DFT results

quartz (silica) (P3_221, no. 154), copper-hafnium pair (Cu(i)–Hf(Si)), charge 0, spin 1/2, about C1 symmetry, nucleus: Cu with 2 O at 2.14 to 2.17 Å and 1 Hf at 2.61 Å, part of the defect and with the most spin by DD-PBE0 on HSE06 geometries (remark: this charge is never the stable one) → integrated spin magnetization in the atom's Voronoi volume 0.446 electrons
4H-silicon carbide (P6_3mc, no. 186), vanadium substitutional on silicon complexed with carbon on the silicon site, 4H polytype, charge -1, spin 1, on the quasi-cubic site of Si and the quasi-cubic site of Si, about C1 symmetry, nucleus: Si with 4 C at 1.85 to 1.90 Å, 3.03 Å from the atom with the most spin by DD-PBE0 on HSE06 geometries → integrated spin magnetization in the atom's Voronoi volume 0.008 electrons
HfZrO4 (Pc), W on Hf's site next to Y on Zr's site, polar orthorhombic phase, Hf and Zr in alternate (001) planes, charge -1, spin 1, about C1 symmetry, nucleus: W with 7 O at 1.96 to 2.28 Å, part of the defect and with the most spin by DFT-HSE06 → integrated spin magnetization in the atom's Voronoi volume 1.513 electrons, PAW-sphere s spin population of the atom 0.072 electrons, site-projected net spin of p character (PAW sphere) 0.005 electrons, Nd↑ − Nd↓ in the atom's PAW sphere 1.441 electrons, f-electron spin density integrated over the atomic PAW sphere 0.001 electrons
hexagonal lanthanum oxide (P-3m1, no. 164), vacancy-hafnium pair (v(La)–Hf(La)), charge -1, spin 1/2, about C1 symmetry, nucleus: Hf with 6 O at 2.07 to 2.15 Å, part of the defect, 3.37 Å from the atom with the most spin by r2SCAN on HSE06 geometries (remark: this charge is never the stable one; not fully relaxed) → integrated spin magnetization in the atom's Voronoi volume -0.006 electrons
m-hafnium oxide, niobium-calcium pair (Nb(Hf)–Ca(Hf)), charge 0, spin 1/2, about C1 symmetry, nucleus: Hf with 7 O at 2.04 to 2.25 Å, 3.79 Å from the atom with the most spin by DFT-HSE06 (remark: this charge is never the stable one) → integrated spin magnetization in the atom's Voronoi volume -0.001 electrons, Nd↑ − Nd↓ in the atom's PAW sphere -0.001 electrons
zinc-blende gallium arsenide (F-43m, no. 216), silicon-oxygen pair (Si(As)–O(As)), charge -1, spin 1/2, about C1 symmetry, nucleus: Ga with 4 As at 2.45 to 2.46 Å, 4.05 Å from the atom with the most spin, the higher in isotropic coupling's size of 2 such by PBEsol on HSE06 geometries (remark: this charge is never the stable one) → integrated spin magnetization in the atom's Voronoi volume 0.025 electrons
diamond cubic silicon (Fd-3m, no. 227), cobalt-zinc pair (Co(i)–Zn(Si)), charge 0, spin 1/2, about Cs symmetry, nucleus: Si with 4 Si at 2.33 to 2.39 Å and 1 Co at 2.46 Å, 2.46 Å from the atom with the most spin by PBEsol on HSE06 geometries (remark: the ground state is unsure; may be spin-contaminated) → integrated spin magnetization in the atom's Voronoi volume 0.004 electrons
zinc-blende Si0.5Ge0.5, manganese interstitial, an ordered alloy, charge +1, spin 2, about C3v symmetry, nucleus: Ge with 4 Si at 2.39 to 2.47 Å and 1 Mn at 2.83 Å, 2.83 Å from the atom with the most spin, mean of 3 alike by DFT-HSE06 → integrated spin magnetization in the atom's Voronoi volume -0.019 electrons, PAW-sphere s spin population of the atom 0.001 electrons, site-projected net spin of p character (PAW sphere) -0.012 electrons, Nd↑ − Nd↓ in the atom's PAW sphere 0.002 electrons
wurtzite GaN (P63mc), In on Ga's site next to interstitial F, charge 0, spin 1/2, about C1 symmetry, nucleus: Ga with 4 N at 1.90 to 1.93 Å, 1.9 Å from the atom with the most spin by r2SCAN on HSE06 geometries (remark: this charge is never the stable one) → integrated spin magnetization in the atom's Voronoi volume -0.006 electrons
disilicon dinitride oxide (Cmc2_1, no. 36), vanadium substitutional on silicon, charge 0, spin 1/2, about C1 symmetry, nucleus: Si with 1 O at 1.62 Å and 3 N at 1.70 to 1.73 Å, 3.01 Å from the atom with the most spin by DD-PBE0 on HSE06 geometries → integrated spin magnetization in the atom's Voronoi volume 0.003 electrons
β-gallium oxide (C2/m, no. 12), lithium-fluorine pair (Li(Ga)–F(O)), charge +2, spin 3/2, on the Ga site with 4 O at a mean 1.84 Å and the O site with 4 Ga at a mean 2.01 Å, about Cs symmetry, nucleus: Ga with 6 O at 1.93 to 2.06 Å, 4.4 Å from the atom with the most spin, mean of 2 alike by r2SCAN on HSE06 geometries (remark: the ground state is unsure) → integrated spin magnetization in the atom's Voronoi volume -0.007 electrons
carbon (Fd-3m, no. 227), boron-boron pair (B(C)–B(C)), charge -1, spin 1/2, about D3d symmetry, nucleus: C with 4 C at 1.54 Å, 4.95 Å from the atom with the most spin, mean of 6 alike by r2SCAN on HSE06 geometries → integrated spin magnetization in the atom's Voronoi volume 0.004 electrons
β-silicon nitride, iridium substitutional on silicon, charge 0, spin 1/2, about Cs symmetry, nucleus: Si with 4 N at 1.71 to 1.76 Å, 2.97 Å from the atom with the most spin, mean of 2 alike by PBEsol on HSE06 geometries → integrated spin magnetization in the atom's Voronoi volume 0.007 electrons
wurtzite zinc oxide, vacancy-silver pair (v(Zn)–Ag(Zn)), charge 0, spin 1/2, about Cs symmetry, nucleus: Zn with 4 O at 1.96 to 1.98 Å, 4.39 Å from the atom with the most spin, mean of 2 alike by DFT-HSE06 → integrated spin magnetization in the atom's Voronoi volume 0.001 electrons, Nd↑ − Nd↓ in the atom's PAW sphere 0.001 electrons
theta-alumina, hydrogen-hafnium pair (H(i)–Hf(Al)), charge +1, spin 1/2, on the Al site with 6 O at a mean 1.93 Å, about Cs symmetry, nucleus: Hf with 6 O at 2.02 to 2.22 Å and 1 H at 2.48 Å, part of the defect, 2.48 Å from the atom with the most spin by PBEsol on HSE06 geometries (remark: this charge is never the stable one) → integrated spin magnetization in the atom's Voronoi volume 0.180 electrons
α-germanium, bismuth–vacancy pair (v(Ge)–Bi(Ge)), at the measured lattice, charge -2, spin 1/2, about Cs symmetry, nucleus: Bi with 4 Ge at 2.73 to 3.20 Å, part of the defect, 3.29 Å from the atom with the most spin by DD-PBE0 on HSE06 geometries (remark: probably depends on the cell's size; sensitive to the k-mesh) → integrated spin magnetization in the atom's Voronoi volume 0.006 electrons
zinc-blende gallium phosphide, germanium substitutional on phosphorus, charge 0, spin 1/2, about C1 symmetry, nucleus: P with 4 Ga at 2.36 to 2.38 Å, 3.89 Å from the atom with the most spin by PBEsol on HSE06 geometries (remark: sensitive to the k-mesh) → integrated spin magnetization in the atom's Voronoi volume 0.045 electrons
bixbyite In2O3 (Ia-3), Bi on In's site, charge +1, spin 1/2, on the In site with 6 O at a mean 2.19 Å, about C2 symmetry, nucleus: In with 6 O at 2.12 to 2.26 Å, 3.42 Å from the atom with the most spin, mean of 2 alike by r2SCAN on HSE06 geometries → integrated spin magnetization in the atom's Voronoi volume 0.000 electrons
bixbyite yttrium oxide, vacancy-germanium pair (v(O)–Ge(Y)), charge 0, spin 1/2, on the Y site with 6 O at a mean 2.28 Å, about C1 symmetry, nucleus: Y with 5 O at 2.16 to 2.35 Å, 3.68 Å from the atom with the most spin by PBEsol on HSE06 geometries (remark: this charge is never the stable one) → integrated spin magnetization in the atom's Voronoi volume 0.062 electrons
hafnium silicate (I4_1/amd, no. 141), scandium substitutional on hafnium, charge 0, spin 1/2, about C1 symmetry, nucleus: Si with 4 O at 1.59 to 1.67 Å, 1.67 Å from the atom with the most spin by PBEsol on HSE06 geometries (remark: a lower, rearranged state exists) → integrated spin magnetization in the atom's Voronoi volume -0.006 electrons
wurtzite aluminum nitride (P6_3mc, no. 186), hydrogen-beryllium pair (H(i)–Be(Al)), charge -1, spin 1/2, about Cs symmetry, nucleus: Al with 4 N at 1.90 to 1.92 Å and 1 H at 2.05 Å, 2.05 Å from the atom with the most spin by DFT-HSE06 (remark: this charge is never the stable one) → integrated spin magnetization in the atom's Voronoi volume 0.006 electrons, PAW-sphere s spin population of the atom -0.001 electrons, site-projected net spin of p character (PAW sphere) -0.001 electrons, Nd↑ − Nd↓ in the atom's PAW sphere 0.007 electrons
cassiterite (tin dioxide), zinc-tantalum pair (Zn(Sn)–Ta(Sn)), charge +1, spin 1, about C1 symmetry, nucleus: Sn with 6 O at 2.02 to 2.19 Å, 4.93 Å from the atom with the most spin by PBEsol on HSE06 geometries (remark: not a gapped ground state in this method) → integrated spin magnetization in the atom's Voronoi volume -0.006 electrons
m-zirconia, oxygen-chlorine pair (O(i)–Cl(O)), charge -2, spin 1/2, on the O site with 3 Zr at a mean 2.09 Å, about C1 symmetry, nucleus: Zr with 6 O at 2.11 to 2.28 Å and 1 Cl at 2.48 Å, with the most spin by DD-PBE0 on HSE06 geometries → integrated spin magnetization in the atom's Voronoi volume 0.411 electrons